DFT results

MnGeS4 (C2/m), sheet, 2 monolayers by PBEsol+DMFT → highest long-lived on-site d-electron moment in the paramagnetic (PM) phase 2.987 Bohr magnetons, maximum short-time (τ = 0) d-shell moment 3.244 Bohr magnetons